Computed values

## H-terminated Ge(100)-(2×1) with one H per dimer atom, reaction Ge-H* + Hf(NEtMe)4 → Ge-Hf(NEtMe)3* + HNEtMe (ligand exchange on a hydrogen-ended surface), surface cell area 1.28 nm²
rev-vdW-DF2//r2SCAN+rVV10 results
remark: not checked against measurements; a lower path may exist
activation energy from the adsorbed state: 0.26 eV
transition-state energy relative to the separated reactants: -0.50 eV
energy barrier of the reverse surface reaction, from adsorbed products: 0.36 eV
ΔE‡_overall, largest rise from any state to a subsequent one, desorption step included: 0.35 eV

## pristine W(110), reaction EtOH → OEt* + H* (by O-H scission; EtOH = ethanol), 1.13 nm² surface unit cell
r2SCAN+rVV10 results
remark: this method missed its lab check on barriers
activation barrier from the adsorbed state: 0.31 eV
transition-state energy relative to the separated reactants: -0.83 eV

## methylated a-SiO$_2$ representing SiOCH, with surface densities of 2.8 nm⁻² for Si-CH$_3$ and 1.4 nm⁻² for OH, reaction O-H* + Ru(cymene)(chd) → O-Ru(chd)(cymene·H)* (Ru(cymene)(chd) = (1,3-cyclohexadiene)(p-cymene)ruthenium), 1.45 nm² surface unit cell
optB88-vdW//r2SCAN+rVV10 results
remark: r2SCAN+rVV10 missed its lab check on barriers; a lower path may exist; one patch of a glass that a learned potential made; the slab may have a lower form
activation barrier from the adsorbed state: 1.59 eV
transition-state energy relative to the separated reactants: 0.36 eV

## amorphous WO$_3$ with 4.1 OH/nm² (model of the native oxide on W), reaction RuCpEt(CO)2 → Ru(C5H5)(CO)2* + Et* (RuCpEt(CO)2 = dicarbonyl(cyclopentadienyl)(ethyl)ruthenium), 1.46 nm² surface unit cell
rev-vdW-DF2//r2SCAN+rVV10 results
remark: r2SCAN+rVV10 missed its lab check on barriers; from a constrained structure, not a true saddle; one patch of a glass that a learned potential made
activation barrier from the adsorbed state: 0.86 eV
transition-state energy relative to the separated reactants: 0.20 eV

## pristine Mo(110), reaction SiMe3Cl → C3H8ClSi* + H* (by C-H scission; SiMe3Cl = chlorotrimethylsilane), 1.12 nm² surface unit cell
r2SCAN+rVV10 results
remark: this method missed its lab check on barriers
activation barrier from the adsorbed state: 0.58 eV
transition-state energy relative to the separated reactants: -0.22 eV

## otherwise clean silicon (001)-(2×1) surface, reaction SiH3* → SiH2* + H* (decomposition of an adsorbed fragment; the group's H moves to a surface Si atom that is bonded to its site, and its Si atom bonds to a surface Si atom that is bonded to its site) at neighbouring atoms of two dimers in one row (Si-SiH3 and Si-H), surface cell area 2.36 nm²
rev-vdW-DF2//r2SCAN+rVV10 results
remark: r2SCAN+rVV10 missed its lab check on barriers; a state with two lone dangling bonds may have a lower, spin-polarized form
activation energy E$_a$: 0.45 eV
reverse barrier height E$_b$,rev: 0.57 eV

## bare Pt(111), reaction Mo(C6H6)2 → C12H11Mo* + H* (by C-H scission), 1.07 nm² cell
r2SCAN+rVV10 results
remark: this method missed its lab check on barriers; crowded by its periodic images; its electronic state is in doubt; the adsorbed molecule has a nearly broken bond
activation barrier from the adsorbed state: 1.38 eV

## otherwise uncovered Si(001)-2×1 surface, one Sb atom buried just below the reacting site, reaction Cl* + H* → HCl(g) (recombinative desorption) at neighbouring atoms of two dimers in one row (Si-Cl and Si-H), surface cell area 2.36 nm²
r2SCAN+rVV10 results
remark: this method missed its lab check on barriers; the saddle may be that of another motion
activation energy E$_a$: 2.58 eV
energy barrier of the reverse surface reaction, from adsorbed products: 0.07 eV
ΔE‡_overall, largest rise from any state to a subsequent one, desorption step included: 2.92 eV

## (0001) surface of β-Si$_3$N$_4$ with 6.0 OH and 6.0 NH groups per square nanometre, reaction N-H* + Hf(OtBu)4 → N-Hf(OtBu)3* + tBuOH (Hf(OtBu)4 = tetrakis(tert-butoxo)hafnium), 1.50 nm² surface unit cell
ωB97M-V//r2SCAN+rVV10 results
remark: r2SCAN+rVV10 missed its lab check on barriers; a higher saddle may lie on the way; the slab has a lower form
activation barrier from the adsorbed state: 1.70 eV
transition-state energy relative to the separated reactants: 0.51 eV

## bare (0001) surface of α-Al$_2$O$_3$, etch step CH2F2(g) → CH2F (on 1 O) + F (on 1 Al) (CH2F2 breaking its C-F bond), 1.37 nm² supercell
RPBE//r2SCAN+rVV10 results
remark: not checked against measurements
activation energy from the adsorbed state: 0.82 eV
transition-state energy relative to the separated reactants: 0.51 eV
back-reaction barrier: 1.74 eV

## fluorinated monoclinic HfO2(-111), with 18.3 F per nm², ligand transfer F* + Hhfac → hfac* + HF, which hands hfac to a top Hf atom (originally bonded to 5 F and 3 O), 1.31 nm² cell
ωB97M-V//r2SCAN+rVV10 results
remark: r2SCAN+rVV10 missed its lab check on barriers; the barrier may be largely the molecule's release from another site; the starting site has a lower form; the surface is metastable, as it has a lower form
activation energy from the adsorbed state: 1.18 eV
transition-state energy relative to the separated reactants: 0.29 eV
backward barrier from an intermediate: 0.98 eV

## pristine Co(0001), reaction [C5H14NSi]* + CoCp2 → C5H5* + [C5H14NSi]Co(C5H5)* (CoCp2 = bis(cyclopentadienyl)cobalt) at a full inhibitor layer of (dimethylamino)trimethylsilane (bound by SiMe3(NMe2) → SiC5H14N* + ½ H2; 2.0 per nm²), 1.47 nm² surface unit cell
optB88-vdW//r2SCAN+rVV10 results
remark: not checked against measurements; from a constrained structure, not a true saddle; its electronic state is in doubt
activation barrier from the adsorbed state: 2.67 eV

## amorphous SiOCN containing 11 atomic percent hydrogen (modeled as Si$_{40}$O$_{40}$N$_{18}$C$_{10}$H$_{14}$), reaction Si-C + H2O → Si-OH + H-C of one molecule with one Si-C bond, for the bond that gave the lowest TS in the search
PBE0-D3(BJ) on r2SCAN+rVV10 geometries results
remark: barely checked against measurements; the glass is a bond-switching model; probably about 0.2 eV too low, to judge by coupled cluster on molecules
barrier to reaction from the molecule's energetically most favourable state beside the bond: 1.04 eV

## AlN(0001) with three NH$_2$ and one NH$_3$ per four surface Al atoms, reaction N-H* + Ru(dmbd)(CO)3 → N-Ru(CO)3(dmbd·H)* (Ru(dmbd)(CO)3 = tricarbonyl(2,3-dimethylbutadiene)ruthenium), 1.00 nm² surface unit cell
r2SCAN+rVV10 results
remark: this method missed its lab check on barriers; the polar slab has an unscreened field
activation barrier from the adsorbed state: 2.63 eV
transition-state energy relative to the separated reactants: 1.96 eV

## c(4×4)α reconstruction of clean GaAs(001), reaction Al(CH3)3(g) → Al(CH3)2* + CH3* (dissociative adsorption; Al(CH3)2 goes to the As atom and CH3 to the Ga atom) at the two atoms of one dimer (bare Ga and bare As), dimer in the middle position of its block, in-plane cell area 1.28 nm²
HSE06-D3(BJ)//r2SCAN+rVV10 results
remark: r2SCAN+rVV10 missed its lab check on barriers
activation energy from the adsorbed state: 0.02 eV
transition-state energy relative to the separated reactants: -1.09 eV
reverse barrier height E$_b$,rev: 0.39 eV
overall energy barrier (largest rise from any state to a later one): 0.02 eV

## clean TiN(100), reaction [C5H9O2]* + MoCl5 → Cl* + [C5H9O2]MoCl4* at a full inhibitor layer of pivalic acid (bound by tBuCOOH → C5H9O2* + ½ H2; 3.9 per nm²), less one molecule per cell,, 1.78 nm² surface unit cell
optB88-vdW//r2SCAN+rVV10 results
remark: not checked against measurements; from a constrained structure, not a true saddle; the adsorbed precursor is ionized, so this holds only at about one per cell
activation barrier from the adsorbed state: 2.81 eV